First-principles data

monoclinic HfO2 (P21/c), interstitial Ir, charge +2, spin 1/2, about Ci symmetry, nucleus: Hf with 7 O at 2.04 to 2.25 Å and 1 Ir at 2.58 Å, 2.58 Å from the atom with the most spin, mean of 2 alike by DFT-HSE06 => site spin magnetisation (Voronoi-cell integration) -0.004 electrons, d-orbital spin population in the atom's PAW sphere -0.004 electrons
4H-SiC (P63mc), Ir on Si's site, 4H polytype, charge -1, spin 1, on the hexagonal site of Si, about Cs symmetry, nucleus: Si with 4 C at 1.85 to 1.90 Å, 3.08 Å from the atom with the most spin, mean of 2 alike by PBEsol on HSE06 geometries (remark: the ground state is unsure) => site spin magnetisation (Voronoi-cell integration) 0.041 electrons